[r2SCANh] HfNiGe in Pnma: calculated band gap = 0.00 eV
[DD-RSH-CAM with spin-orbit coupling] Cd₄ZnS₅ in R3m: calculated band gap = 2.75 eV
[HSE] Cu₃ScSe₃ in R3̄: calculated band gap = 1.68 eV
[r2SCANh] Sr₂₄Sn₃SiO₃₂ in Pm3̄m: calculated band gap = 3.14 eV
[HSE] NaGeTaO₅ in C2/c: calculated band gap = 5.23 eV
[r²SCAN] MgO in F4̄3m: calculated band gap = 4.35 eV; vs experimental value: MgO (rocksalt, Fm-3m): band gap 7.77 eV (300 K)
[HSE] Sr₂CuCrO₃S in P4/nmm: calculated band gap = 3.00 eV
[r²SCAN] TaSe in R3̄m: calculated band gap = 0.00 eV
[r²SCAN] Tm₇Ta₈MnC₁₆ in P1̄ (remark: 4f levels left out): calculated band gap = 0.00 eV
[GW (G₀W₀@r2SCAN)] wolframite InTaO4 in P2/c, start: r²SCAN: calculated band gap = 5.70 eV
[r²SCAN] Mg₁₇Al₁₁Sn in Cm: calculated band gap = 0.00 eV
[r²SCAN] Pd48SiP15 in Cm: calculated band gap = 0.00 eV